Simulation summary

With r2SCAN meta-GGA, we obtain for an In atom (neighbours O at 2.07, 2.10, 2.14 and 2.14 Å; nearest metal In at 3.15 Å; 4.55 Å from the defect) at an O vacancy (charge +1; the missing O was bonded to 2 Ga and 1 Zn; nearest metals Zn at 1.8 Å, Ga at 1.8 Å, Ga at 2.8 Å, Ga at 3.7 Å and In at 3.9 Å) in underdense amorphous InGaZnO$_{4}$ of density 5.24 g/cm³ (remark: not checked against measurements; a learned potential made the glass; this method's Ga and In couplings were 30 to 70% too small in two measured radicals; the isotropic part lacks core polarization; this form is never the stable one in HSE06) an isotropic ¹¹⁵In hyperfine coupling of 152 MHz, a principal ¹¹⁵In hyperfine value (smallest in size) of 150 MHz, a principal ¹¹⁵In hyperfine value (middle in size) of 150 MHz and a principal ¹¹⁵In hyperfine value (largest in size) of 156 MHz.
With LAK on r2SCAN geometries, we obtain for an In atom (neighbours O at 2.05, 2.11, 2.18 and 2.28 Å; nearest metal Zn at 2.91 Å; 2.23 Å from the defect) at an O vacancy (charge +1; the missing O was bonded to 2 In and 1 Ga; nearest metals Ga at 1.7 Å, In at 2.2 Å, In at 2.4 Å, Ga at 3.2 Å and Zn at 3.4 Å) in amorphous In-Ga-Zn oxide (In:Ga:Zn = 3:1:2) (remark: not checked against measurements; a learned potential made the glass; it may ionize in a larger cell; the isotropic part lacks core polarization; this form is never the stable one in HSE06) an isotropic ¹¹⁵In hyperfine coupling of 803 MHz, a principal ¹¹⁵In hyperfine value (smallest in size) of 751 MHz, a principal ¹¹⁵In hyperfine value (middle in size) of 758 MHz and a principal ¹¹⁵In hyperfine value (largest in size) of 901 MHz.
Calculations on an In atom (neighbours O at 2.11, 2.18, 2.21, 2.21, 2.22 and 2.53 Å; nearest metal Zn at 2.91 Å; 3.64 Å from the defect) at an O vacancy holding one H (charge 0; as H on metal; the missing O was bonded to 2 In and 2 Zn; nearest metals In at 1.9 Å, In at 2.2 Å, Zn at 2.3 Å, Zn at 2.5 Å and In at 3.5 Å) in amorphous 1:1:4 indium-gallium-zinc oxide with LAK on r2SCAN geometries (remark: not checked against measurements; a learned potential made the glass; it may ionize in a larger cell; the isotropic part lacks core polarization; this form is never the stable one in HSE06) yield an isotropic ¹¹⁵In hyperfine coupling of 33.3 MHz, a principal ¹¹⁵In hyperfine value (smallest in size) of 31.9 MHz, a principal ¹¹⁵In hyperfine value (middle in size) of 32.3 MHz and a principal ¹¹⁵In hyperfine value (largest in size) of 35.7 MHz.
Calculations on an In atom (neighbours O at 2.09, 2.12, 2.19, 2.19 and 2.20 Å; nearest metal Zn at 3.04 Å; 2.13 Å from the defect) at an O vacancy (charge +1; the missing O was bonded to 2 In and 2 Zn; nearest metals Zn at 1.9 Å, In at 2.0 Å, In at 2.1 Å, Zn at 2.3 Å and Zn at 3.1 Å) in amorphous InZnO_x (In/Zn = 1/1) with r2SCAN meta-GGA (remark: not checked against measurements; a learned potential made the glass; it may ionize in a larger cell; this method's Ga and In couplings were 30 to 70% too small in two measured radicals; the isotropic part lacks core polarization; this form is never the stable one in HSE06) yield an isotropic ¹¹⁵In hyperfine coupling of 392 MHz, a principal ¹¹⁵In hyperfine value (smallest in size) of 367 MHz, a principal ¹¹⁵In hyperfine value (middle in size) of 370 MHz and a principal ¹¹⁵In hyperfine value (largest in size) of 439 MHz.
Calculations on an In atom (neighbours O at 2.05, 2.05, 2.10, 2.17 and 2.35 Å; nearest metal In at 3.29 Å; 4.83 Å from the defect) at an O vacancy (charge +1; the missing O was bonded to 3 In and 1 Ga; nearest metals In at 1.9 Å, Ga at 2.2 Å, In at 2.7 Å, In at 3.4 Å and In at 3.6 Å) in amorphous 2:1:1 indium-gallium-zinc oxide with HSE06 on r2SCAN geometries (remark: not checked against measurements; a learned potential made the glass; this method's Ga and In couplings were 30 to 70% too small in two measured radicals; the isotropic part lacks core polarization; this form is never the stable one in HSE06) yield an isotropic ¹¹⁵In hyperfine coupling of 136 MHz, a principal ¹¹⁵In hyperfine value (smallest in size) of 132 MHz, a principal ¹¹⁵In hyperfine value (middle in size) of 132 MHz and a principal ¹¹⁵In hyperfine value (largest in size) of 146 MHz.
With HSE06 on r2SCAN geometries, we obtain for an In atom (neighbours O at 2.10, 2.11, 2.13, 2.24 and 2.25 Å; nearest metal Zn at 3.06 Å; 2.46 Å from the defect) at an O vacancy (charge +1; the missing O was bonded to 1 In, 1 Ga and 1 Zn; nearest metals Ga at 1.9 Å, Zn at 2.4 Å, In at 2.5 Å, Zn at 2.9 Å and In at 3.5 Å) in amorphous 4:2:3 indium-gallium-zinc oxide (remark: not checked against measurements; a learned potential made the glass; it may ionize in a larger cell; this method's Ga and In couplings were 30 to 70% too small in two measured radicals; the isotropic part lacks core polarization; this form is never the stable one in HSE06) an isotropic ¹¹⁵In hyperfine coupling of 142 MHz, a principal ¹¹⁵In hyperfine value (smallest in size) of 136 MHz, a principal ¹¹⁵In hyperfine value (middle in size) of 137 MHz and a principal ¹¹⁵In hyperfine value (largest in size) of 152 MHz.
With r2SCAN meta-GGA, we obtain for an In atom (neighbours O at 2.08, 2.08, 2.09, 2.15 and 2.35 Å; nearest metal Zn at 3.10 Å; 4.42 Å from the defect) at an O vacancy (charge +1; the missing O was bonded to 4 In; nearest metals In at 1.9 Å, In at 2.1 Å, In at 2.5 Å, Zn at 2.9 Å and In at 2.9 Å) in amorphous InZnO_x (In/Zn = 1/2) (remark: not checked against measurements; a learned potential made the glass; it may ionize in a larger cell; this method's Ga and In couplings were 30 to 70% too small in two measured radicals; the isotropic part lacks core polarization; this form is never the stable one in HSE06) an isotropic ¹¹⁵In hyperfine coupling of 47.9 MHz, a principal ¹¹⁵In hyperfine value (smallest in size) of 47.2 MHz, a principal ¹¹⁵In hyperfine value (middle in size) of 47.5 MHz and a principal ¹¹⁵In hyperfine value (largest in size) of 49.0 MHz.
With HSE06 on r2SCAN geometries, we obtain for an In atom (neighbours O at 2.05, 2.12, 2.18, 2.21, 2.30 and 2.55 Å; nearest metal Ga at 3.15 Å; 5.31 Å from the defect) at an O vacancy holding one H (charge 0; as H on metal; the missing O was bonded to 1 In and 3 Ga; nearest metals Ga at 2.1 Å, In at 2.1 Å, Ga at 2.3 Å, Ga at 2.4 Å and Ga at 3.3 Å) in amorphous InGaO_x (In/Ga = 1/2) (remark: not checked against measurements; a learned potential made the glass; this method's Ga and In couplings were 30 to 70% too small in two measured radicals; the isotropic part lacks core polarization; this form is never the stable one in HSE06) an isotropic ¹¹⁵In hyperfine coupling of 24.6 MHz, a principal ¹¹⁵In hyperfine value (smallest in size) of 23.4 MHz, a principal ¹¹⁵In hyperfine value (middle in size) of 23.6 MHz and a principal ¹¹⁵In hyperfine value (largest in size) of 26.7 MHz.